Co2Mn0.5Nb0.5Ga (space group Fm-3m), random alloy by DFT-r2SCAN -> energy of mixing -1.9 meV per atom, regular-solution interaction parameter -0.030 eV per shared site, net spin moment m$_s$ 0.76 μB/atom, theoretical density 8.86 g/cc, departure of the cell volume from Vegard's law (positive if larger) 0.4 %